DFT results

Compound	System	Functional	Remark	Result
polar Pca2_1 Hf₀.₅Zr₀.₅O₂(001) slab between the O faces of two IrO₂(100) electrodes shorted together	6 cation planes thick, ordered alloy, rutile IrO2 strained to fit the film, abrupt single-domain model, polarization counted from cubic fluorite, polarity named as it started, at the interface that the polarization points away from	r2SCAN+rVV10	not checked against measurements; the film distorted out of its phase; the film reconstructed here	area-normalised count of contacts from film zirconium to electrode oxygen 5.0 per nm²; shortest distance from a film zirconium atom to an electrode oxygen atom 2.12 Å; mean interfacial bond length between film Zr and electrode O 2.30 Å; area-normalised count of contacts from film zirconium to electrode iridium 7.6 per nm²; shortest distance from a film zirconium atom to an electrode iridium atom 2.84 Å; mean interfacial bond length between film Zr and electrode Ir 3.36 Å
a shorted capacitor of polar (Pca21) Hf0.5Zr0.5O2 (001) between O-ended RuO2(100) electrodes	8 cation planes thick, ordered alloy, rutile RuO2 strained to fit the film, abrupt single-domain model, polarization counted from cubic fluorite, with 1/2 H added for each outermost cation at its top interface, polarized away from the top interface, at the interface that the polarization points away from	r2SCAN+rVV10	not checked against measurements; the film reconstructed here	area-normalised count of contacts from film zirconium to electrode oxygen 5.0 per nm²; shortest distance from a film zirconium atom to an electrode oxygen atom 2.11 Å; mean interfacial bond length between film Zr and electrode O 2.29 Å; area-normalised count of contacts from film zirconium to electrode ruthenium 6.3 per nm²; shortest distance from a film zirconium atom to an electrode ruthenium atom 2.95 Å; mean interfacial bond length between film Zr and electrode Ru 3.35 Å